Q: What does HSE06 ΔSCF on r²SCAN+rVV10 geometries give for a surface Hf atom (bonded to 6 O; 0.8 Å below the adsorbate-free surface's top heavy atom) beside intact adsorbed Si2H6 on HfO<sub>2</sub>(001) (monoclinic, clean surface) (coverage = 0.95/nm2) (remark: its lab check passed, but had no case like this; the surface is metastable, as it has a lower form; at best metastable, as a reacted form is lower; a bond of the surface opens; less sure for a transition metal in a compound)?
A: The Hf 4f7/2 relative binding energy (substrate line set to zero) is 0.11 eV.